Computed values

At the hybrid DFT (HSE06) level, La1 O2 (space group Immm) shows a calculated largest energy gap near the Fermi level of 4.498 eV and a calculated E_LUMO − E_HOMO of 4.498 eV.